Calculated properties

Zn2Au10Ga9Sb9 [P3] (distant pair) was studied in DFT (r2SCAN), where its shortest Zn–Zn distance equals 5.047 Å.